Compound & Case & Theory & Remark & Result \\
\hline
Σ37 (743)[-111] symmetric tilt grain boundary in bcc Ta & - & r2SCAN & may include another fault beside the boundary; may depend on the cell's size & d_min(Ta-Ta) 2.73 Å \\
Ta at the Σ7 (321)[-111] symmetric tilt grain boundary in bcc Mo & substituting for Mo, 5.38 solute atoms per nm² & r2SCAN & the solute changed the boundary's structure & d_min(Ta-Ta) 2.73 Å; minimum Ta–Mo separation 2.74 Å; Bader partial charge on the Ta solute 0.51 e; increase in normal expansion over the pure, solute-free grain boundary 0.01 Å \\